hexagonal La2O3 (P-3m1), Al on La's site next to interstitial H, charge 0, spin 1/2, about C1 symmetry, nucleus: La with 7 O at 2.41 to 2.99 Å, 3.8 Å from the atom with the most spin by PBEsol on HSE06 geometries (remark: this charge is never the stable one; the cell is far too small for this state; the isotropic part lacks core polarization) -> isotropic ¹³⁹La hyperfine coupling a 34.0 MHz, axial ¹³⁹La hyperfine coupling b (A∥ = a + 2b) 9.79 MHz